Simulation summary

| compound | symmetry | case | theory | remark | result | experimental value |
|---|---|---|---|---|---|---|
| Mg2Cr2O7 | C2/m | (110) surface, 14.8 Å film | DFT (LDA) | doubtful: it includes the strain energy of another functional's geometry | surface energy γ 0.93 J/m² | - |
| Ti4Fe3RuAl8 | P-43m, #215 | - | hybrid DFT (HSE06) | - | energy of mixing ΔE_mix (reference states: TiRuAl2 and TiFeAl2, both in space group F-43m) 1.299 meV atom⁻¹ | - |
| Cr4N | Fdd2 | - | PBEsol+DMFT | - | largest lasting magnetic moment of any d shell in the paramagnetic regime 0.479 μB; max. instantaneous d moment 2.138 μB; mass enhancement m*/m 1.491 | - |
| VSiO3 | C2/c, #15 | (001) surface plane, film 9.9 angstroms in thickness | r2SCAN+D3(BJ)-ATM | not the ground state | workfunction 4.04 eV | - |
| SiS2 | P21/c, #14 | - | HSE06+D3(BJ) | doubtful: it includes the strain energy of another functional's geometry | ΔEf -0.84 eV/atom | SiS2 (Ibam): formation enthalpy -250.6 kJ/mol (298 K) |
| AgNCO | Cmcm, #63 | Na_Ag, dopant: Na, 8.33% | r2SCAN+D3(BJ) | - | lattice parameter a 3.797 angstrom; b-axis length 10.70 angstrom; lattice parameter c 5.853 angstrom; average bond length at the dopant site (2 nearest neighbors) 2.380 angstrom; change in average atomic volume 1.223 % | - |
| Hf2Ti3Nb3C4 | P3m1, #156 | V_Ti[0] (site 1 of 3), 48-atom supercell, elemental reference states | hybrid DFT (HSE06) | doubtful: it includes the strain energy of another functional's geometry | defect formation enthalpy ΔHf 4.74 eV | - |
| MoIr | - | (110) thin film, roughly 10 Å in thickness, a {100} face of the cubic parent, outermost iridium substituted with cobalt | DFT-PBEsol | - | mean density of states in a window of roughly ±0.2 eV centred on EF 1.070 states/eV per atom; spin polarization around the Fermi energy -17.79 % | - |